Calculated properties

compound  symmetry  system  method  result
TaPd<sub>2</sub>  Immm  Sn<sub>Ta</sub>, substituted fraction x = 1/9  BEEF-vdW  substitution energy 0.37 eV
(110) LaScAl<sub>2</sub> surface  P4/mmm  7.5-Å-thick slab  LDA  density of states within about 0.2 eV of the Fermi level 1.148 states/eV per atom